Zr3Pt4Si4 (Immm); DFT (PBE); formation energy -1.03 eV/atom
ScCrVO7 (R3); PBE+U; formation energy -2.54 eV/atom
Ni6P (Cmcm); DFT (PBE); formation energy -0.22 eV/atom
Mg2Al2Se5 (C2); r2SCAN+rVV10; formation energy -1.20 eV/atom